r2SCAN predicts that Lu4Zr3O12 in P1 has a shear modulus μ of 81.5 GPa, an elastic modulus (E) of 213 GPa, a Poisson's ratio of 0.31, a ρ of 8.06 g/cm3, a B of 185 GPa and a universal anisotropy factor AU of 0.37.